compound & symmetry & method & mean density of states in a window of roughly ±0.4 eV centred on E$_{F}$ [states/eV per atom] \\
\hline
PtNi$_{5}$B$_{6}$ & Cm & r²SCAN+rVV10 & 0.271 \\